Simulation summary

formula; symmetry; theory; result
Li2CuB; P-3m1, trigonal; PBE; calculated Eg 0.00 eV
WB2Se3S; P3m1, trigonal; rev-vdW-DF2; "ρ_calc 6.46 g cm⁻³; energy above the convex hull of competing phases 37 meV/atom"
Ba2LaInO5; Pna21, orthorhombic; r2SCAN; V/N 17.8 Å³ per atom
Th3IrBe2Al3; P-62m, hexagonal; r2SCAN; "ρ_calc 9.02 g cm⁻³; cohesive energy (E_coh) 5.30 eV per atom; D(EF) 0.663 per eV per atom"